* a free-standing (001) film of 6 cation layers cut from polar orthorhombic (Pca21) Hf0.5Zr0.5O2, polar axis c, Hf and Zr in alternate planes, at -3% biaxial strain, with 1 × (OH⁻ added on the positive face and H⁺ added on the negative face) per 25 Å² cell: r2SCAN+rVV10 (remark: not checked against measurements; sensitive to the arrangement of H) vacuum level (VL) offset of the +P face with respect to the −P face -0.66 eV